Simulation summary

formula, symmetry, system, functional, result
triclinic Ag5In4, P-1, -, HSE06, electronic DOS in a window of about ±0.4 eV centered on the Fermi energy 0.289 states/eV per atom
tetragonal Au2AgAl (110), P4/mmm, 4.4 Å thick film, PBEsol, surface energy σ 1.1 J m⁻²